## h-boron nitride, O–O defect pair (O_N–O_N), at the measured lattice, charge +1, spin 1/2, about Cs symmetry, nucleus: B with 1 N at 1.46 Å and 2 O at 1.56 Å, with the most spin
DD-PBE0 on HSE06 geometries results
isotropic hyperfine parameter a for ¹¹B: 526 MHz
b(¹¹B) (A∥ = a + 2b): 38.7 MHz
e²qQ/h for ¹¹B: -2.70 MHz
net unpaired spin inside the atomic Voronoi polyhedron: 0.682 electrons